Crystal; System; Method; Remark; Transition level above valence band of 4H-SiC (+1/0) [eV]
a C dangling bond (backed by three Si) near the interface of nitrided SiO2 on the polar faces of 4H-SiC; 1.0 Å into the 4H-SiC from interface 2, the C face, (000-1), of 4H-SiC against nitrided SiO2; HISS; "one site in one model; one charge is only metastable; the same calculation in HSE06 failed its lab check"; -0.18